Calculated properties

* adsorbed Al(C2H5)3 splitting into adsorbed Al(C2H5)2 and C2H5 on θ-CuAl2(101) (Al/Cu-terminated): r2SCAN+rVV10//rev-vdW-DF2 (remark: this method puts whole depositions too far uphill) ΔE of reaction with adsorbates at infinite separation -0.35 eV
* (2×1)-O on Mo(110), 0.5 ML, threefold hollow adsorption, band of the bend of OH bonded to three Mo (mixed with the Mo-O stretch of OH bonded to three Mo; the lower in wavenumber of 2 such; one mode per cell) at the reacting site after the step H2O → OH* + H* (H2O dissociates at a bond to H), 1.1 nm² cell: r2SCAN+rVV10 (remark: the product may have lower forms) portion of the band attributable to the stated motion 74 %
* Ge(100)-(2×1) with H-Ge-Ge-H surface dimers, reaction Ge-H* + ZrCl4 → Ge-Cl* + ZrHCl3 (ligand's swap with surface hydrogen), 1.28 nm² cell: transition-state theory on RPBE//r2SCAN+rVV10 (remark: not checked against measurements) log₁₀ of the rate of crossing the barrier from the gas, per free site, in s⁻¹, at p = 1 Torr and T = 100 °C -19.5, log₁₀ of the rate of crossing the barrier from the gas, per free site, in s⁻¹, at p = 1 Torr and T = 200 °C -15.2, log₁₀ of the rate of crossing the barrier from the gas, per free site, in s⁻¹, at p = 1 Torr and T = 300 °C -12.3, log₁₀ of the rate of crossing the barrier from the gas, per free site, in s⁻¹, at p = 1 Torr and T = 400 °C -10.3
* gaseous Rh(iPr-amd)(C2H4), name: (N,N'-diisopropylacetamidinato)(ethylene)rhodium: binary-encounter-Bethe (BEB) theory on G0W0 levels//ωB97X-D3(BJ) (remark: not checked against measurements) total ionisation cross section σ_ion for 8 eV electrons 0.524 Å², total ionisation cross section σ_ion for 10 eV electrons 2.13 Å², total ionisation cross section σ_ion for 12 eV electrons 4.12 Å², total ionisation cross section σ_ion for 15 eV electrons 8.70 Å², total ionisation cross section σ_ion for 20 eV electrons 17.8 Å², total ionisation cross section σ_ion for 30 eV electrons 30.6 Å²
* a-In–Ga–Zn–O with cation ratio In:Ga:Zn = 3:2:1, 12 O atoms (those within 4 Å of the defect) at an O vacancy (charge +2; the missing O was bonded to 3 In and 1 Ga; nearest metals In at 2.3 Å, In at 2.4 Å, Ga at 2.4 Å, In at 2.5 Å and Ga at 3.7 Å): r2SCAN (remark: not checked against measurements; a learned potential made the glass; without the cell's charged background, about 0.2 eV higher per unit of positive charge) average initial-state O 1s core-level binding energy shift relative to the same atoms in the defect-free structure 0.21 eV
* Rh interstitial in a-Y2Si2O7, Fermi level at mid-gap: PBEsol on r2SCAN geometries (remark: not checked against measurements; a learned potential made the glass) preferred charge state 1 e
* 4H-SiC (space group P63mc), Mg on Si's site next to S on C's site, in its lowest form at each charge: HSE06 (remark: not checked against measurements) hydrostatic strain-induced shift in formation energy for charge state q = 0 at ΔV/V = -1.5% 339 meV, hydrostatic strain-induced shift in formation energy for charge state q = 0 at ΔV/V = +1.5% -333 meV, ΔE_form (-2% biaxial strain, (001) plane, q = 0) 986 meV, ΔE_form (+2% biaxial strain, (001) plane, q = 0) -967 meV, E_form(ε = -1%) − E_form(ε = 0), uniaxial σ ∥ [100], q = 0, lowest-energy orientation 190 meV, E_form(ε = +1%) − E_form(ε = 0), uniaxial σ ∥ [100], q = 0, lowest-energy orientation -196 meV
* transition state of the gas-phase ligand exchange Cu(dmap)2 + Al(CH3)2Cl → Cu(dmap)Cl + Al(dmap)(CH3)2, doublet path; dmap: 1-dimethylamino-2-propoxide: ωB97X-D3(BJ) absolute frequency of the imaginary mode 108 1/cm, length of the extra copper-carbon bond connecting the two reaction partners 2.39 angstrom, MBO(Cu–C) for the additional bond between reactants 1 and 2 0.33, sum of Hirshfeld charges on the atoms of the first reactant 0.32 e, total spin population on the atoms of the first reactant 0.95